Simulation summary

When Cr3O2 (Cccm) is calculated with r2SCAN meta-GGA, the minimum coincidence cell area A_min on Fe(001) (misfit ≤ 2%) is 98 Å² and the in-plane strain for the best simple epitaxial match to the iron (001) substrate is 17.9 %.